Calculated properties

CoCuSn2 (space group P-3m1, trigonal), (10-10) surface plane, film 13.8 angstroms in thickness; r2SCAN; work function: 4.37 eV
delta′-NbN (space group P63/mmc), (10-10) surface, 10.1 Å film; PBEsol; work function: 4.12 eV [measured: NbN (phase not stated): work function = 3.92 eV]
CoSe (space group P4/nmm), sheet, 2 layers; PBE+D3(BJ); work function: 4.24 eV
ScTaPt2 (space group Amm2), (010) surface, 4.4 Å film; PBEsol; work function: 4.17 eV
MnB2 (space group P6/mmm, hexagonal), (11-20) surface plane, film 6.0 angstroms in thickness; PBE (remark: not the ground state); work function: 5.56 eV [measured: MnB2 (P6/mmm): work function = 4.13 eV (298 K)]
ordered Sn0.5Ge0.5 (space group C2/m, monoclinic), (100) surface plane, film 5.4 angstroms in thickness; PBE; work function: 4.12 eV
TaNbN2 (space group P-6m2), (11-20) surface, 4.4 Å film; PBE; work function: 4.01 eV
SnSSe, chlorine atom occupying a sulfur lattice site (Cl_S) in a sheet, 14.3% Cl-doped; PBEsol (remark: doubtful: the k-mesh, or the interpolation on it, may be too coarse); work function: 5.46 eV
FeB-type LaSi (space group Pnma), (010) surface, 10.0 Å film; PBE; work function: 2.95 eV
AlCu (space group P-6m2), (11-20) surface, 4.1 Å film; LDA; work function: 4.61 eV
NbWCN (space group P3m1, trigonal), (11-20) surface plane, film 7.3 angstroms in thickness; r2SCAN; work function: 4.38 eV
Mo2C (space group Pbcn, orthorhombic), (001) surface plane, film 7.8 angstroms in thickness; PBEsol; work function: 3.73 eV [measured: Mo2C (phase not stated): work function = 4.74 eV]